Task: estimate the r²SCAN+rVV10 result for K8As2Se (space group Immm).
Answer: cell volume per atom 33.6 Å³/atom

Task: estimate the r²SCAN result for YPdPt4Al2 (space group I4/mmm).
Answer: unscreened Drude ħω_p 4.16 eV, smallest eigenvalue of the unscreened plasma frequency tensor 4.07 eV, lowest plasmon frequency 16.20 eV, solar absorptance αs (opaque) 45 %, visible light transmittance of a 10 nm film 21 % and spectral width of the hyperbolic regime 0.00 eV

Task: estimate the r²SCAN+rVV10 result for ZnIn2SeS3 (space group P1).
Answer: centre of gravity of the occupied Se 4p states with respect to the top of the valence band -2.02 eV, S 3p PDOS per atom integrated over occupied states 4.8 and centre of gravity of the occupied S 3p states with respect to the top of the valence band -2.34 eV

Task: estimate the r²SCAN+rVV10 result for Y2In3PuTe6 (space group C2/m).
Answer: me* at 8° from the (100) plane normal 8.1 m0, b-axis electron effective mass 11 m0 and electron effective mass in a direction tilted 8 degrees from the c axis 20 m0